{"formula": "Zn→Ni substitution (Zn in place of Ni) at the Σ3 (112)[1-10] symmetric tilt GB in CsCl-structure NiAl", "case": "substituting for Ni 1.3 Å from the boundary plane, one solute atom per 0.80 nm²", "xc": "DFT-r2SCAN", "remark": "not checked against measurements", "impurity segregation energy with respect to a substitutional lattice site in bulk NiAl (negative if bound) [eV]": -0.34}